## WNbCN (11$\bar{2}$0) (P3m1), 5.9 Å film
BLYP results
remark: doubtful: it includes the strain energy of another functional's geometry
surface energy σ: 2.68 J/m²

## TaTiGeSi$_3$ (100) (C2), 4.2 Å film
DFT-PBEsol results
average nearest-neighbor distance: 2.556 Å
film thickness t from the outermost nuclear positions: 2.981 Å
separation of the closest pair of atoms: 2.528 Å